Calculated properties

Q: What does r²SCAN+rVV10 on r²SCAN geometries give for cleavage along the (001) plane of Ir1 Si1 [Pnma] (structure type: MnP, cell edges: b < a < c, plane spacing at cut: 0.79 Å, termination: Si (both sides)) (remark: not checked against measurements; r2SCAN probably overstates the clean faces' magnetism)?
A: The relaxed W$_{sep}$ (1×1 cell, total for the two surfaces) is 5.41 J m-2, the rigid decohesion energy (sum over both surfaces, no relaxation) is 5.85 J m-2 and the rigid-block cohesive strength estimated at the separation of maximum traction in r2SCAN is 37.6 GPa.

Q: What does r²SCAN give for an O atom (bonded to 2 Ga and 1 Zn; 2.31 Å from the defect) at interstitial H (charge +1; as a hydroxyl; nearest metals Ga at 2.3 Å, Zn at 2.6 Å, Zn at 2.6 Å, Ga at 3.1 Å and Zn at 3.1 Å) in amorphous gallium-zinc oxide (2:1 Ga:Zn) (remark: such values missed their lab check; a learned potential made the glass)?
A: The ¹⁷O quadrupole coupling constant (C_Q) is 4.23 MHz and the quadrupolar asymmetry parameter η$_{Q}$ is 0.89.

Task: estimate the HSE06 on r²SCAN geometries result for an O atom (bonded to 2 In and 2 Zn; 3.64 Å from the defect) at interstitial H (charge +1; as a hydroxyl; nearest metals Zn at 2.4 Å, Zn at 2.5 Å, In at 2.5 Å, Ga at 2.7 Å and In at 2.7 Å) in a-InGaZnO (In:Ga:Zn = 2:1:3) (remark: such values missed their lab check; a learned potential made the glass; includes a lasting rearrangement of the glass; the sign means little, as η is near 1).
Answer: ¹⁷O quadrupole coupling constant (C_Q) 2.36 MHz

Task: estimate the HSE06 result for a Ta dopant on a Sn site in rutile SnO$_{2}$ [P4$_{2}$/mnm] (lowest-energy structure taken separately for each charge) (remark: not checked against measurements).
Answer: lowest eigenvalue of the elastic dipole tensor in charge state +1, with the Fermi level at the VBM (positive for lattice expansion) -5.3 eV, intermediate principal value of the elastic dipole tensor (positive = expansive) for charge state +1, Fermi level at the VBM -3.8 eV and largest principal value of the elastic dipole tensor in charge state +1 with the Fermi level at the VBM (positive for lattice expansion) -0.5 eV

Q: What does CCSD(T)//ωB97X-D3(BJ) give for the gas-phase dissociative ionization e⁻ + MoOCl(NEtMe) → MoCl(NEtMe)⁺ (rearranged) + O + 2 e⁻ (remark: not checked against measurements; some of this molecule's thresholds have a large triples correction; a ground state's spin is unsure)?
A: The 0 K thermochemical limit for the reaction is 13.33 eV.

Task: estimate the r²SCAN on r²SCAN+rVV10 geometries result for intact adsorbed NH on clean TiN(100) surface (θ = 0.86 nm⁻²) (remark: a bond of the surface opens).
Answer: work function after adsorption 3.14 eV

Task: estimate the DD-PBE0 on HSE06 geometries result for Au on Si's site next to interstitial Li in diamond cubic Si [Fd-3m] (charge -1, spin 1/2, about C1 symmetry, nucleus: Si with 3 Si at 2.32 to 2.36 Å, 1 Au at 2.41 Å and 1 Li at 2.69 Å, 3.81 Å from the atom with the most spin).
Answer: spin density integrated over the atom's Voronoi cell 0.066 electrons

Task: estimate the rev-vdW-DF2 result for the band of the O-H stretch of hydrogen-bonded OH bonded to Si (one mode per cell) at the reacting site after the step O-H* + (O)2Hf(C5H5)(NMe2)* → (O)3Hf(C5H5)* + HNMe2 (earlier: HfCp(NMe2)3 binds at O-H and loses NMe2 as HNMe2, then the grafted group loses NMe2 as HNMe2 to another O-H) on a-SiO$_{2}$ with 4.1 surface OH sites per nm² (cell area 1.5 nm²) (remark: one small patch, and a learned potential made the glass; the product may have lower forms).
Answer: average length of the stretching bonds 0.980 Å

Q: What does HSE06 ΔSCF on r²SCAN+rVV10 geometries give for a Cl atom (in Cl3Si; bonded to Si; Cl-Si 2.07 Å; one of 2 alike) of the adsorbed product of the step Si2Cl6 → SiCl3* + SiCl3* (SiCl3 = trichlorosilyl) on bare AlN(10-10) (coverage 1.08 per nm²) (remark: not checked against measurements; the product may have lower forms)?
A: The Cl 2p3/2 XPS chemical shift referenced to the Cl atom bonded to Si in the free Si$_{2}$Cl$_{6}$ molecule is -2.24 eV.

Task: estimate the result of a mean-field microkinetic model on rev-vdW-DF2 (worse than guessing on published processes) for plasma-free ALD of Ir on Ir(100) from IrCp(butadiene) with sequential O$_{3}$ and H$_{2}$ pulses (doses: 10 Pa for 2 s then 100 Pa for 10 s then 100 Pa for 10 s, with 5 s purges) (remark: this model missed its lab check; the model has no sink for the precursor's carbon, so any that stays limits growth; no sign that the precursor is stable; the precursor may go on decomposing, so the real window may end far lower; the film may be impure; near this end, the outcome rests on a by-product's vapour pressure, which is very unsure).
Answer: upper temperature limit of the ALD window (scanned from 50 to 400 °C) 350 °C

Task: estimate the DD-PBE0 on HSE06 geometries result for an Al dopant on a Hf site neighboring a Ta dopant on a Hf site in polar orthorhombic HfO$_{2}$ [Pca2$_{1}$] (charge +1, spin 1/2, about C1 symmetry, nucleus: Ta with 7 O at 1.93 to 2.26 Å, part of the defect, 4.19 Å from the atom with the most spin) (remark: transition-metal guests' couplings missed their lab check; the electron may be partly the host's own; the isotropic part lacks core polarization).
Answer: dipolar hyperfine coupling constant of ¹⁸¹Ta (T in A∥ = a$_{iso}$ + 2T) 0.33 MHz

Q: What does ωB97M-V//ωB97X-D3(BJ) give for the gas-phase abstraction Si(CH3)3(N(CH3)2) + O → Si(CH3)3(N(CH2)(CH3)) + OH (remark: this method missed its lab check on activation energies)?
A: The 298 K activation enthalpy for the triplet channel measured from the separated-reactant asymptote is -8.3 kJ mol⁻¹.